First-principles data

At the PBEsol level, a two-dimensional crystal of S1 Sb2 Te2 (ε_biax = +1.5% in plane) shows an avg. NN distance rNN of 2.899 Å, a vertical height h between the lowest and highest atoms of 6.987 Å, a distance from antimony to the closest atom in its first coordination shell of 2.703 Å and a d_max from Sb to its first coordination shell of 3.137 Å.
At the PBE level, Co3 Ge1 Hf3 Si2 [P6̄2m] (with the lattice vectors of Ti₃Co₃GeSi₂) shows an avg. NN distance rNN of 2.429 Å and an average nearest-neighbor distance at the 7-coordinate Hf site of 2.636 Å.
At the PBE level, stannous fluoride [P4₁2₁2] (P212121 starting geometry) (remark: doubtful) shows an avg. NN distance rNN of 2.136 Å, a unit-cell parameter c of 8.460 Å and a shortest interatomic distance involving Sn of 2.136 Å.
According to r2SCAN+D3(BJ), B1 Ga1 N2 [Pmm2] (with the lattice vectors of AlBN₂) has an avg. NN distance rNN of 1.538 Å and an average nearest-neighbor distance at the 3-coordinate Ga site of 1.772 Å.
At the PBE level, Mg2GeSnN4 [Pc] (+2% biaxial strain in the (001) plane, other dimensions held) shows an avg. NN distance rNN of 2.007 Å, a distance from nitrogen to the closest atom in its first coordination shell of 1.904 Å and a d_max from N to its first coordination shell of 2.215 Å.
At the PBEsol level, cubic lanthanum aluminate (-2.25% (001) biaxial strain, out-of-plane dimension fixed) shows an avg. NN distance rNN of 2.004 Å, a distance from oxygen to the closest atom in its first coordination shell of 1.843 Å and a d_max from O to its first coordination shell of 1.886 Å.
According to PBEsol, Na4BaCS [P-6m2] (on the lattice of Na4SrCS) has an avg. NN distance rNN of 2.681 Å and an average nearest-neighbor distance at the 3-coordinate Ba site of 2.718 Å.
According to PBEsol, the sodium vanadium oxide NaVO₂ [C2/m] (+1% (001) biaxial strain, out-of-plane dimension fixed) has an avg. NN distance rNN of 2.098 Å, a distance from oxygen to the closest atom in its first coordination shell of 2.017 Å and a d_max from O to its first coordination shell of 2.058 Å.
At the PBEsol level, the sodium lithium iron antimonide NaLiFe₂Sb₂ [P4mm] (with the lattice vectors of NaLiFe₂As₂) shows an avg. NN distance rNN of 2.570 Å and an average nearest-neighbor distance at the 4-coordinate Sb site of 2.490 Å.
At the PBEsol level, SnPbSi6 [R3m] (on the lattice of SnGeSi6) shows an avg. NN distance rNN of 2.385 Å and an average nearest-neighbor distance at the 4-coordinate Pb site of 2.589 Å.
At the PBEsol level, IrSi [Pm-3m] (on the lattice of CoSi) shows an avg. NN distance rNN of 2.384 Å and an average nearest-neighbor distance at the 8-coordinate Ir site of 2.384 Å.
According to PBE, the Cs-Bi compound CsBi [P2₁/c] (sheared by +2.25% between the [001] and [010] axes) has an avg. NN distance rNN of 3.490 Å, a distance from bismuth to the closest atom in its first coordination shell of 3.068 Å and a d_max from Bi to its first coordination shell of 3.099 Å.
At the LDA level, a sheet of PbTiBr6 (+0.8% uniaxial strain along a shortest lattice vector) shows an avg. NN distance rNN of 2.542 Å, a vertical height h between the lowest and highest atoms of 2.952 Å, a distance from titanium to the closest atom in its first coordination shell of 2.486 Å, a d_max from Ti to its first coordination shell of 2.491 Å and an in-plane strain perpendicular to the loading direction of -0.572 %.
At the PBEsol level, the scandium indium nitride ScInN₂ [P4/mmm] (+1.5% [001] uniaxial strain, lateral dimensions fixed) shows an avg. NN distance rNN of 2.272 Å, a distance from indium to the closest atom in its first coordination shell of 2.272 Å and a d_max from In to its first coordination shell of 2.335 Å.
At the PBEsol level, ZrCd2 [Fd-3m] (on the lattice of ZrZn2) shows an avg. NN distance rNN of 2.724 Å and an average nearest-neighbor distance at the 6-coordinate Cd site of 2.576 Å.
According to PBEsol, the molybdenum niobium nitride MoNbN₂ [P6̄m2] (sheared by +2.25% between the [0001] and [112̄0] axes) has an avg. NN distance rNN of 2.138 Å, a distance from nitrogen to the closest atom in its first coordination shell of 2.124 Å and a d_max from N to its first coordination shell of 2.195 Å.
According to PBEsol, InCuGa2O4 [P-6m2] (+1.6% biaxial strain in the (10-10) plane, other dimensions held) has an avg. NN distance rNN of 1.990 Å, a distance from oxygen to the closest atom in its first coordination shell of 1.866 Å and a d_max from O to its first coordination shell of 2.308 Å.
At the PBE level, HfZrGe2O8 [C222] (on the lattice of HfZrTi2O8) shows an avg. NN distance rNN of 1.963 Å and an average nearest-neighbor distance at the 6-coordinate Ge site of 1.967 Å.
At the PBE level, the scandium tantalum nitride ScTaN₂ [P6₃/mmc] (sheared by +1.5% between the [112̄0] and [0001] axes) shows an avg. NN distance rNN of 2.198 Å, a distance from scandium to the closest atom in its first coordination shell of 2.195 Å and a d_max from Sc to its first coordination shell of 2.225 Å.
At the PBEsol level, the Ir-Cu-Al compound IrCuAl [P3m1] (with the lattice vectors of CoCuAl) shows an avg. NN distance rNN of 2.459 Å and an average nearest-neighbor distance at the 12-coordinate Ir site of 2.584 Å.
According to PBEsol, the cesium sodium cobalt fluoride Cs₂NaCoF₆ [Fm3̄m] (-1.5% [111] uniaxial strain, lateral dimensions fixed) has an avg. NN distance rNN of 2.203 Å, a distance from cobalt to the closest atom in its first coordination shell of 1.943 Å and a d_max from Co to its first coordination shell of 1.943 Å.
At the PBEsol level, the zirconium aluminum carbide Zr₄Al₃C₆ [P6₃/mmc] (sheared by +3.6% between the [0001] and [112̄0] axes) shows an avg. NN distance rNN of 2.147 Å, a distance from aluminum to the closest atom in its first coordination shell of 1.923 Å and a d_max from Al to its first coordination shell of 2.061 Å.
At the PBE+D3(BJ) level, the hafnium molybdenum selenide HfMoSe₄ [P3̄m1] (+1.5% (0001) biaxial strain, out-of-plane dimension fixed) shows an avg. NN distance rNN of 2.617 Å, a distance from molybdenum to the closest atom in its first coordination shell of 2.579 Å and a d_max from Mo to its first coordination shell of 2.582 Å.
At the LDA level, a two-dimensional crystal of Re2 S3 Se1 shows an avg. NN distance rNN of 2.396 Å, a vertical height h between the lowest and highest atoms of 3.411 Å, a cell length a of 3.015 Å, a b lattice parameter of 5.674 Å and an average nearest-neighbor distance at the 6-coordinate Re site of 2.426 Å.
At the PBE level, the tantalum chromium nitride TaCrN₂ [P3m1] (with the lattice vectors of TaNbN₂) shows an avg. NN distance rNN of 2.036 Å and an average nearest-neighbor distance at the 4-coordinate Cr site of 2.000 Å.
According to PBEsol, HZO [Pc] (-1.5% (001) biaxial strain, out-of-plane dimension fixed) has an avg. NN distance rNN of 2.047 Å, a distance from oxygen to the closest atom in its first coordination shell of 2.012 Å and a d_max from O to its first coordination shell of 2.221 Å.
According to PBE, the yttrium scandium nitride YSc₂N₃ [Cmcm] (-2.25% [010] uniaxial strain, lateral dimensions fixed) has an avg. NN distance rNN of 2.139 Å, a distance from nitrogen to the closest atom in its first coordination shell of 2.097 Å and a d_max from N to its first coordination shell of 2.344 Å.
At the PBE level, the scandium gallium aluminum nitride ScGaAl₂N₄ [P4mm] (-3% [100] uniaxial strain, lateral dimensions fixed) shows an avg. NN distance rNN of 2.019 Å, a distance from gallium to the closest atom in its first coordination shell of 2.051 Å and a d_max from Ga to its first coordination shell of 2.300 Å.
According to PBEsol, vacancy-ordered double perovskite cesium hexachlorotitanate (with the lattice vectors of Cs₂ZrCl₆) has an avg. NN distance rNN of 2.644 Å and an average nearest-neighbor distance at the 6-coordinate Ti site of 2.345 Å.
According to PBE, hafnium oxide [P3₁21] (with the lattice vectors of TiO₂) has an avg. NN distance rNN of 1.950 Å and an average nearest-neighbor distance at the 4-coordinate Hf site of 1.951 Å.
According to PBEsol, Hf2ZrTiO8 [Pm] (-2.4% biaxial strain in the (001) plane, other dimensions held) has an avg. NN distance rNN of 2.010 Å, a distance from oxygen to the closest atom in its first coordination shell of 1.945 Å and a d_max from O to its first coordination shell of 2.412 Å.
At the PBE+D3(BJ) level, Al4 S1 Se3 [P3m1] (-1.5% (0001) biaxial strain, out-of-plane dimension fixed) shows an avg. NN distance rNN of 2.403 Å, a distance from selenium to the closest atom in its first coordination shell of 2.425 Å and a d_max from Se to its first coordination shell of 2.426 Å.